First-principles data

An Al atom (in C2H6Al; bonded to 2 C, and to Ge of the surface) of the adsorbed product of the step Ge-H* + AlMe3 → Ge-AlMe2* + CH4 on H-terminated Ge(100)-(2×1) (one H per dimer atom) (coverage 0.78 per nm²) was studied in r2SCAN+rVV10 (remark: the product may have lower forms), where its Al–C bond length equals 1.95 Å, its aluminum–germanium bond distance to the surface equals 2.47 Å and its height relative to the topmost heavy atom of the surface before adsorption equals 2.3 Å.

Within r2SCAN+rVV10, an Al atom (bonded to 3 C, and to F of the surface) of intact adsorbed AlMe3 on β-Si3N4(0001) with 6.0 F and 6.0 NH per nm² (coverage 0.67 per nm²) (remark: at best metastable, as a reacted form is lower) is found to have an Al–C bond length of 1.96 Å, an aluminum–fluorine bond distance to the surface of 2.06 Å and a height relative to the topmost heavy atom of the surface before adsorption of 2.0 Å.